formula; system; theory; remark; result
TiN(001)/m-HfO2(010)/TiN(001) stack with 3.7 extra O atoms per nm²; "O vacancy (4.3 Å into the monoclinic HfO2(010) from the electrode's outer plane; nearest its centre are Hf at 2.2 Å, O at 2.3 Å and O at 2.5 Å) in a stack"; PBEsol on r2SCAN geometries; "atoms' shifts narrowly missed their lab check; one small model of the interface; includes a wider rearrangement of the stack"; "initial-state O 1s binding-energy shift caused by the defect (one atom 2.7 Å from the defect's centre, the lower in value of 2 sorts there) -0.02 eV; initial-state O 1s binding-energy shift caused by the defect (one atom 2.7 Å from the defect's centre, the higher in value of 2 sorts there) 0.06 eV; initial-state Hf 4f binding-energy shift caused by the defect (one atom 2.9 Å from the defect's centre) 0.05 eV; initial-state Hf 4f binding-energy shift caused by the defect (one atom 3.0 Å from the defect's centre) -0.05 eV; initial-state O 1s binding-energy shift caused by the defect (one atom 3.1 Å from the defect's centre, the lower in value of 2 sorts there) -0.05 eV; initial-state O 1s binding-energy shift caused by the defect (one atom 3.1 Å from the defect's centre, the higher in value of 2 sorts there) 0.06 eV"
SiO2 film on the Si(001) substrate in model 2; "O vacancy with added H (charge -1; 1.1 Å into the Si from the interface; nearest its centre are H at 1.5 Å, Si at 1.6 Å and Si at 1.7 Å) in a stack"; PBEsol on HSE06 geometries; "atoms' shifts narrowly missed their lab check; one small model of the interface; the passivant doesn't stay bonded at the defect"; "initial-state O 1s binding-energy shift caused by the defect (one atom 4.4 Å from the defect's centre) -0.25 eV; initial-state Si 2p binding-energy shift caused by the defect (one atom 4.5 Å from the defect's centre, the 3rd highest in value of 3 sorts there) -1.93 eV; initial-state Si 2p binding-energy shift caused by the defect (one atom 4.5 Å from the defect's centre, the 2nd highest in value of 3 sorts there) -0.46 eV; initial-state Si 2p binding-energy shift caused by the defect (one atom 4.5 Å from the defect's centre, the highest in value of 3 sorts there) -0.27 eV; initial-state O 1s binding-energy shift caused by the defect (one atom 4.9 Å from the defect's centre) -0.30 eV"